First-principles data

KYS2 in P-3m1 | LDA | E_f -2.02 eV per atom
orthorhombic Al2ScN3 in Immm | LDA (remark: doubtful: it includes the strain energy of another functional's geometry) | E_f -1.72 eV per atom
orthorhombic PtCaH4 in Immm | r2SCAN | E_f -0.56 eV per atom
monoclinic Au3AgBr3I in Cm | PET-OMat-S (machine-learned potential) | E_f -0.24 eV per atom
hexagonal AuAgK2Te2 in P-6m2 | LAK | E_f -0.80 eV per atom
scrutinyite (lead dioxide) | GAM (remark: doubtful: it includes the strain energy of another functional's geometry) | E_f -0.65 eV per atom [experimental value: formation enthalpy -265.77 kJ/mol (α, orthorhombic, 298 K)]
Ag2GaBSe4 in I-4 | PET-OMAD-S+D3(BJ) (machine-learned potential) | E_f -0.19 eV per atom
KBiSSe in R3m | PBEsol | E_f -0.81 eV per atom